[DFT-r2SCAN] amorphous mixed oxide of indium, gallium and zinc in the atomic proportions 2:1:2, O atom (bonded to 2 In, 1 Ga and 1 Zn; 3.58 Å from the defect) at interstitial H (charge -1; as H on metal; nearest metals Ga at 1.7 Å, In at 1.9 Å, In at 3.0 Å, Ga at 3.0 Å and In at 3.2 Å) (remark: not checked against measurements; a learned potential made the glass; usually not the lowest form at this charge; without the cell's charged background, about 0.2 eV higher per unit of positive charge; with the core hole its sign may differ): initial-state chemical shift of the O 1s binding energy from its mean in the defect-free film = 0.34 eV, initial-state oxygen 1s core-electron binding energy minus that of the same atom without the defect = 0.21 eV